CdSiN2 in I-42d
functional: r2SCAN+D3(BJ)-ATM
computed minimum direct band gap: 2.762 eV

Mg4Cd2TeSe5 in P1, +2% uniaxial strain along [001]
functional: PBEsol
computed minimum direct band gap: 1.543 eV

CdZn4O5 in I-4m2
functional: HSE06
computed minimum direct band gap: 1.899 eV
hole effective mass mh* harmonically averaged over directions: 0.607 m₀

Hg2MgTe3 in Imm2
functional: PBEsol+D3(BJ)
computed minimum direct band gap: 0.272 eV

MgZn2F6 in P-31m, at 4 GPa
functional: vdW-DF-cx
computed minimum direct band gap: 5.150 eV

PbTiF6 in Fm-3m, +3% uniaxial strain along [001], other dimensions held
functional: HSE06
computed minimum direct band gap: 5.620 eV

cubic CdO2 in Pa-3
functional: r2SCAN+rVV10
computed minimum direct band gap: 1.877 eV

ilmenite-type LiNbO3 in R-3, +1% biaxial strain in the (0001) plane
functional: r2SCAN+D3(BJ)-ATM
computed minimum direct band gap: 4.393 eV
observed: unstrained LiNbO3 (R3c): smallest direct gap = 3.8 eV (single crystal, optical absorption)